compound  space group  method  result
BaSbS$_{2}$F  P4/nmm  r2SCAN shifted to the HSE06 gap  refractive index for 589 nm light polarised normal to the c axis 2.05; RI at 589 nm (along c) 2.77
PtP$_{4}$F$_{12}$  I$\bar{4}$3m  r2SCAN+rVV10  electric field gradient V$_{zz}$ at Pt 0.00 ×10²¹ V/m²; electric field gradient V$_{zz}$ at P -12.0 ×10²¹ V/m²; EFG asymmetry parameter η at the P site 0.00; electric field gradient V$_{zz}$ at F 16.6 ×10²¹ V/m²; EFG asymmetry parameter η at the F site 0.07
PbPdTeO$_{6}$  P$\bar{3}$1c  r²SCAN  shortest Te–O distance 1.94 Å; shortest Pd–O distance 2.00 Å; shortest Pb–O distance 2.53 Å
Ca$_{2}$AlTiSi$_{2}$O$_{9}$F  P$\bar{1}$  r²SCAN  mean atomic volume 11.1 Å^3/atom
CaLa$_{2}$Cu$_{3}$  P4/mmm  r²SCAN  imaginary dielectric function ε$_{2}$ (interband only) at 3 eV 8.1; imaginary dielectric function ε$_{2}$ (interband only) at 5 eV 7.6
TiFe$_{2}$Co$_{5}$  I4/mmm  r²SCAN  shortest Fe–Co distance 2.43 Å; shortest Co–Co bond length 2.52 Å; shortest Ti–Co distance 2.52 Å
SrAg$_{2}$Si$_{2}$  I4/mmm  r²SCAN  number of 4d electrons per silver atom in filled states 9.8; barycentre of the filled part of the Ag 4d band referenced to the Fermi energy -5.24 eV; number of 3p electrons per silicon atom in filled states 3.4; barycentre of the filled part of the Si 3p band referenced to the Fermi energy -2.79 eV
Ir$_{11}$Zn$_{6}$B$_{5}$  Pmm2  r²SCAN  mean atomic volume 12.4 Å^3/atom